{"compound": "K on InAs(110)", "method": "r2SCAN with HSE06 band edges", "remark": "this method failed a lab check: a barrier's change between two contacts on one III–V crystal; this method failed a lab check: a barrier's change between two nitrides or other such compounds on Si or Ge", "n-type Schottky barrier height [eV]": -0.77, "p-type Schottky barrier height [eV]": 1.02}
{"compound": "Y₅Sn₃/Ge(111) contact", "method": "r2SCAN with HSE06 band edges", "remark": "this method failed its lab check", "n-type Schottky barrier height [eV]": 0.42, "p-type Schottky barrier height [eV]": 0.23}
{"compound": "LiGa(111) (Fd3̄m) on top of SiGe(110) (F4̄3m)", "method": "r2SCAN+rVV10 with HSE06 band edges", "remark": "this method failed a lab check: a barrier's change between two metals on one substrate", "n-type Schottky barrier height [eV]": 0.76, "p-type Schottky barrier height [eV]": 0.24}
{"compound": "Pt(100) (Fm3̄m) on top of Cs₂P₃(111) (Fmmm)", "method": "r2SCAN+rVV10 with HSE06 band edges", "remark": "this method failed a lab check: a barrier's change between two metals on one substrate", "n-type Schottky barrier height [eV]": 0.33, "p-type Schottky barrier height [eV]": 1.06}
{"compound": "P63/mmc Cr2AlC(10-10) on I41/amd ScPO4(100)", "method": "r2SCAN+rVV10 with HSE06 band edges", "remark": "this method failed a lab check: a barrier's change between two metals on one substrate", "n-type Schottky barrier height [eV]": 1.84, "p-type Schottky barrier height [eV]": 4.87}
{"compound": "Sn(100) (I4₁/amd) on top of CdCN₂(011̄2) (R3̄m)", "method": "r2SCAN+rVV10 with HSE06 band edges", "remark": "this method failed a lab check: a barrier's change between two metals on one substrate", "n-type Schottky barrier height [eV]": 2.09, "p-type Schottky barrier height [eV]": 1.51}
{"compound": "CrB/H-terminated diamond(110) contact", "method": "r2SCAN with HSE06 band edges", "remark": "this method failed its lab check", "n-type Schottky barrier height [eV]": 4.98, "p-type Schottky barrier height [eV]": 0.32}
{"compound": "Ta₂N(101̄0) (P3̄1m) on top of ZrS₃(001) (P2₁/m)", "method": "r2SCAN+rVV10 with HSE06 band edges", "remark": "this method failed a lab check: a barrier's change between two metals on one substrate", "n-type Schottky barrier height [eV]": 0.20, "p-type Schottky barrier height [eV]": 1.77}
{"compound": "HfSi on Si(111), with segregated Y", "method": "r2SCAN with HSE06 band edges", "remark": "this method failed its lab check", "n-type Schottky barrier height [eV]": 0.32, "p-type Schottky barrier height [eV]": 0.80}
{"compound": "Ti/Ga₂AsP(110) contact", "method": "r2SCAN with HSE06 band edges", "remark": "this method failed a lab check: a barrier's change between two contacts on one III–V crystal; this method failed a lab check: a barrier's change between two nitrides or other such compounds on Si or Ge", "n-type Schottky barrier height [eV]": 0.89, "p-type Schottky barrier height [eV]": 0.92}
{"compound": "LaPd₅/diamond(110) contact", "method": "r2SCAN with HSE06 band edges", "remark": "this method failed its lab check", "n-type Schottky barrier height [eV]": 3.97, "p-type Schottky barrier height [eV]": 1.33}
{"compound": "WSi₂/Si(110) contact, with interfacial Ga", "method": "r2SCAN with HSE06 band edges", "remark": "this method failed its lab check", "n-type Schottky barrier height [eV]": 0.59, "p-type Schottky barrier height [eV]": 0.53}
{"compound": "1L-PtS₂ in contact with Ru(112̄0)", "method": "r2SCAN+rVV10 with HSE06 band edges", "remark": "the sheet didn't stay whole; this method failed a lab check: a barrier's change between two contacts, against spectra", "n-type Schottky barrier height [eV]": 1.925, "p-type Schottky barrier height [eV]": 0.725}
{"compound": "Sr on GaSb(110)", "method": "r2SCAN with HSE06 band edges", "remark": "this method failed a lab check: a barrier's change between two contacts on one III–V crystal; this method failed a lab check: a barrier's change between two nitrides or other such compounds on Si or Ge", "n-type Schottky barrier height [eV]": 0.44, "p-type Schottky barrier height [eV]": 0.10}
{"compound": "In(001) (I4/mmm) on top of CdTe(100) (F4̄3m)", "method": "r2SCAN+rVV10 with HSE06 band edges", "remark": "this method failed a lab check: a barrier's change between two metals on one substrate", "n-type Schottky barrier height [eV]": 0.52, "p-type Schottky barrier height [eV]": 0.77, "measured": "In on CdTe: Schottky barrier for electrons = 0.69 eV (300 K, n-type; average where reported values spread)"}
{"compound": "a-Al₂O₃/GaP interface", "method": "r2SCAN with hybrid band edges", "remark": "a learned potential made the glass; this method failed its lab check", "electron injection barrier [eV]": 1.898, "hole injection barrier [eV]": 3.115}
{"compound": "Re(0001)–MgGa₂O₄(001) (spinel type) interface", "method": "r2SCAN+rVV10 with HSE06 band edges", "n-type Schottky barrier height [eV]": 1.51}
{"compound": "Mg/β-Ga₂O₃(001) contact", "method": "r2SCAN with HSE06 band edges", "remark": "this method failed its lab check", "n-type Schottky barrier height [eV]": -0.05, "p-type Schottky barrier height [eV]": 4.23}
{"compound": "PdZn/β-Ga₂O₃(100) contact", "method": "r2SCAN with HSE06 band edges", "remark": "this method failed its lab check", "n-type Schottky barrier height [eV]": 0.64, "p-type Schottky barrier height [eV]": 3.55}
{"compound": "Sc₃Si₅/Si(110) contact, with interfacial Sb", "method": "r2SCAN with HSE06 band edges", "remark": "this method failed its lab check", "n-type Schottky barrier height [eV]": 0.29, "p-type Schottky barrier height [eV]": 0.83}
{"compound": "P63/mmc Zn(0001) on P-4m2 InGaSb2(100) [zincblende (110)]", "method": "r2SCAN+rVV10 with HSE06 band edges", "remark": "this method failed a lab check: a barrier's change between two metals on one substrate", "n-type Schottky barrier height [eV]": -0.01, "p-type Schottky barrier height [eV]": 0.12}
{"compound": "Ru(0001)–TiO2-terminated BaTiO₃(001) (cubic perovskite type) interface", "method": "r2SCAN+rVV10 with HSE06 band edges", "n-type Schottky barrier height [eV]": 0.20}
{"compound": "Nb₃Ga₂/GaAs(110) contact", "method": "r2SCAN with HSE06 band edges", "remark": "this method failed its lab check", "n-type Schottky barrier height [eV]": 0.41, "p-type Schottky barrier height [eV]": 0.82}
{"compound": "a-B₀.₅Ti₀.₅O₁.₀₇N₀.₄₆/SiGe₃ interface", "method": "r2SCAN with hybrid band edges", "remark": "a learned potential made the glass; this method failed its lab check", "electron injection barrier [eV]": 1.138, "hole injection barrier [eV]": 2.112}